PBEsol at r2SCAN's lattice gives a N_O-Al_Si pair in hafnon (HfSiO4) (defect charge +3, C1 point symmetry) a nitrogen–oxygen bond distance in the defect center of 1.173 Å.